{"compound": "reaction Al(Me-amd)* → Al* + Me-amd* on Al/Rh-terminated RhAl(110)", "system": "Me-amd: N,N'-dimethylacetamidinate", "method": "r2SCAN+rVV10//rev-vdW-DF2", "remark": "the same calculation in rev-vdW-DF2 missed its lab check; DFT didn't follow the whole path", "energy barrier for the surface reaction from the adsorbed initial state [eV]": 1.44}
{"compound": "cubic SrTiO3", "space_group": "Pm-3m", "system": "arsenic atom occupying a strontium lattice site (AsSr), μi = μi(pure element) for every species", "method": "r2SCAN with HSE06 band edges", "remark": "not checked against measurements", "formation energy ΔEf with the Fermi level at the center of the bandgap [eV]": 4.97, "defect charge state q (EF at midgap) [e]": 1}